DFT results

1. Nb2PdS6, neutral S vacancy (site 2 of 3) in a sheet, pure-element reservoirs, 27-atom supercell: PET-OMAD-S (machine-learned potential) E_form 2.1 eV
2. TiSiC2 (P1, #1), neutral C vacancy (site 7 of 8), pure-element reservoirs, 48-atom supercell: PBE E_form 1.2 eV
3. anhydrite II (anhydrous calcium sulfate), neutral O vacancy (site 1 of 2), pure-element reservoirs, 48-atom supercell: r²SCAN+rVV10 E_form 3.3 eV
4. ordered Mg0.2Zn0.8Te (Cm, #8), neutral Te vacancy (site 4 of 5), pure-element reservoirs, 30-atom supercell: PBE (remark: doubtful: it includes the strain energy of another functional's geometry) E_form 2.7 eV